Calculated properties

the polar dissociation of an isolated COBr molecule to CO⁺ and Br⁻ by electron impact was studied in r²SCAN-D4//ωB97X-D3(BJ) (remark: not checked against measurements), where its thermochemical threshold energy at 0 K equals 10.85 eV.